[r2SCAN meta-GGA] Ag3(NO3)2(N3) in Cmc21, (010) surface, N-terminated, with NO4 beneath: occupied surface-state level above the bulk VBM = 0.38 eV, mean in-plane tensile surface stress = 0.1 N/m
[r2SCAN+rVV10] ordered AlSb0.5As0.5(101) slab in I-42d, terminated by half a plane of Al, with As beneath: occupied surface-state level above the bulk VBM = 0.25 eV, energy of the lowest unoccupied surface state below the CBM = 0.53 eV, mean in-plane tensile surface stress = 2.0 N/m
[r2SCAN meta-GGA] Gd2GeO5 in P21/c, (100) surface, ending in 2 O over Gd: occupied surface-state level above the bulk VBM = 0.29 eV, mean in-plane tensile surface stress = 0.9 N/m
[r2SCAN meta-GGA] SrCuTeF(102) slab in P4/nmm, CuF-terminated, with Te beneath: occupied surface-state level above the bulk VBM = 0.35 eV, energy of the lowest unoccupied surface state below the CBM = 0.17 eV, mean in-plane tensile surface stress = 0.7 N/m
[r2SCAN+U] calcium manganese pyrophosphate (CaMnP2O7) in P-1, (010) surface, terminated by 3 O, with Ca beneath: occupied surface-state level above the bulk VBM = 0.46 eV, mean in-plane tensile surface stress = 1.5 N/m
[r2SCAN+U] cubic perovskite rubidium manganese trichloride(210) slab, terminated by half a plane of RbCl, with MnCl2 beneath: occupied surface-state level above the bulk VBM = 0.39 eV, mean in-plane tensile surface stress = -0.1 N/m
[r2SCAN+U] MgMn(CO3)2 in R-3, (10-11) surface, ending in half a plane of MgO2 over CO: occupied surface-state level above the bulk VBM = 0.42 eV, mean in-plane tensile surface stress = 0.0 N/m
[r2SCAN+U] orthorhombic perovskite sodium uranate(V), (001) surface, terminated by 2 O, with O beneath: occupied surface-state level above the bulk VBM = 0.35 eV, mean in-plane tensile surface stress = 0.3 N/m
[r2SCAN meta-GGA] OsSbS in P21/c, (010) surface, ending in SbS over Os: occupied surface-state level above the bulk VBM = 0.29 eV, energy of the lowest unoccupied surface state below the CBM = 0.69 eV, mean in-plane tensile surface stress = 0.7 N/m
[r2SCAN+rVV10] ordered Sb2Se2.625S0.375(1-11) slab in P-1, terminated by 4 Se, with 3 Se beneath: occupied surface-state level above the bulk VBM = 0.10 eV, mean in-plane tensile surface stress = 0.2 N/m
[r2SCAN meta-GGA] BaAl4S7(010) slab in Pmn21, terminated by Ba (out of BaS3), with 3 S (out of BaS3) and 2 Al beneath: occupied surface-state level above the bulk VBM = 0.11 eV, energy of the lowest unoccupied surface state below the CBM = 0.28 eV, mean in-plane tensile surface stress = -0.6 N/m
[r2SCAN+U] Na6MnO4(10-10) slab in P63mc, Na-terminated, with 2 Na beneath: occupied surface-state level above the bulk VBM = 0.25 eV, energy of the lowest unoccupied surface state below the CBM = 0.47 eV, mean in-plane tensile surface stress = 0.1 N/m
[r2SCAN+rVV10] BaGeS3(10-1) slab in P21/c, BaS-terminated, with S beneath: occupied surface-state level above the bulk VBM = 0.41 eV, mean in-plane tensile surface stress = -0.1 N/m
[r2SCAN meta-GGA] BaSn(PO4)2 in C2/m, (001) surface, ending in half a plane of Ba over O: occupied surface-state level above the bulk VBM = 0.29 eV, mean in-plane tensile surface stress = -0.8 N/m
[r2SCAN meta-GGA] Tb3Si2S8I(110) slab in C2/c, I-terminated, with Tb beneath (remark: 4f levels left out): occupied surface-state level above the bulk VBM = 0.45 eV, mean in-plane tensile surface stress = 0.2 N/m
[r2SCAN meta-GGA] SrO2 in C2/c, (111) surface, ending in O over Sr, O and O: occupied surface-state level above the bulk VBM = 0.28 eV, mean in-plane tensile surface stress = 1.2 N/m
[r2SCAN meta-GGA] silver(I) tetrafluoroborate (AgBF4) in Pnma, (100) surface, F-terminated, with 2 F (out of 3 F), B, F (out of 3 F), Ag and F beneath: occupied surface-state level above the bulk VBM = 0.32 eV, mean in-plane tensile surface stress = 0.1 N/m
[r2SCAN meta-GGA] AlVO4 in I-4, (100) surface, ending in half a plane of O over O: occupied surface-state level above the bulk VBM = 0.48 eV, mean in-plane tensile surface stress = -0.1 N/m
[r2SCAN meta-GGA] PrHo3S6(30-1) slab in P21/m, S-terminated, with 2 S beneath (remark: 4f levels left out): occupied surface-state level above the bulk VBM = 0.51 eV, energy of the lowest unoccupied surface state below the CBM = 0.18 eV, mean in-plane tensile surface stress = 1.1 N/m
[r2SCAN meta-GGA] lanthanum copper oxysulfide (LaCuOS) in P4/nmm, (102) surface, CuO-terminated, with LaS beneath: occupied surface-state level above the bulk VBM = 0.27 eV, mean in-plane tensile surface stress = 1.5 N/m
[r2SCAN meta-GGA] BaGe(AsO4)2(100) slab in C2/m, O-terminated, with O and As beneath: occupied surface-state level above the bulk VBM = 1.13 eV, mean in-plane tensile surface stress = 0.9 N/m
[r2SCAN meta-GGA] CsDyMo2O8 in P2/c, (10-1) surface, ending in half a plane of O over O (remark: 4f levels left out): occupied surface-state level above the bulk VBM = 0.18 eV, mean in-plane tensile surface stress = 0.4 N/m
[r2SCAN+rVV10] Ba4Zr3S10(100) slab in I4/mmm, Ba4Zr3S10-terminated, with Ba4Zr3S10 beneath: occupied surface-state level above the bulk VBM = 0.40 eV, mean in-plane tensile surface stress = 0.9 N/m
[r2SCAN meta-GGA] Mg2Si2AsP3 in C2, (100) surface, ending in half a plane of P over MgSi: occupied surface-state level above the bulk VBM = 0.84 eV, energy of the lowest unoccupied surface state below the CBM = 0.41 eV, mean in-plane tensile surface stress = 1.3 N/m
[r2SCAN meta-GGA] rubidium dihydrogen phosphite (RbH2PO3) in P21/c, (011) surface, H-terminated, with H2O4 beneath: occupied surface-state level above the bulk VBM = 0.55 eV, mean in-plane tensile surface stress = 0.1 N/m
[r2SCAN+rVV10] Mg(H2SO4)2(HSO4)2(001) slab in P21/c, O-terminated, with H (out of HO2), 2 O (out of HO2), H (out of HO), O, half a plane of S, O (out of HO), O, H (out of HO2), 2 O (out of HO2) and Mg beneath: occupied surface-state level above the bulk VBM = 1.85 eV, mean in-plane tensile surface stress = 0.2 N/m
[r2SCAN meta-GGA] cubic tin dioxide(100) slab in Pa-3, O-terminated, with Sn beneath: occupied surface-state level above the bulk VBM = 0.73 eV, mean in-plane tensile surface stress = 1.2 N/m
[r2SCAN+U] Ba2CaCoV2F14(100) slab in C2/c, terminated by half a plane of F, with Ba beneath: occupied surface-state level above the bulk VBM = 0.27 eV, mean in-plane tensile surface stress = 0.3 N/m
[r2SCAN+U] double perovskite NiMnSc2O6(111) slab, terminated by 3 O, with 2 O beneath: occupied surface-state level above the bulk VBM = 0.42 eV, energy of the lowest unoccupied surface state below the CBM = 0.67 eV, mean in-plane tensile surface stress = 1.7 N/m
[r2SCAN+U] orthorhombic gallium ferrite(010) slab, O-terminated, with half a plane of O and Fe beneath: occupied surface-state level above the bulk VBM = 0.64 eV, mean in-plane tensile surface stress = 1.3 N/m
[r2SCAN+U] BaW2O6(021) slab in C2/m, terminated by 2 O, with W beneath: occupied surface-state level above the bulk VBM = 0.18 eV, mean in-plane tensile surface stress = -0.4 N/m
[r2SCAN meta-GGA] GdBiO4(021) slab in C2/c, terminated by half a plane of O, with O, half a plane of O and O beneath: occupied surface-state level above the bulk VBM = 0.54 eV, mean in-plane tensile surface stress = 1.0 N/m